First-principles data

## Cu (space group Fm-3m), (110) surface, 5.0 Å film
PBE results
DOS near E_F (about ±0.2 eV): 0.346 states/eV per atom

## NbWCr2N2 (space group P4mm), (110) slab, 8.5-Å-thick slab
PBE results
remark: doubtful
DOS near E_F (about ±0.2 eV): 0.658 states/eV per atom